Calculated properties

When Ti0.5Nb0.5 (alloy) is measured, the Debye temperature is 236 K (calorimetric, read from smoothed curve through measured alloy data). Within r²SCAN, TiNb (space group No. 227) is found to have an elastic stiffness c44 of 14.77 GPa, a Poisson's ratio (Hill) of 0.443, a polycrystalline longitudinal elastic wave velocity v_l of 4.972 km/s, a polycrystalline transverse sound velocity of 1.593 km/s and a Debye temperature from elastic constants of 207.9 K.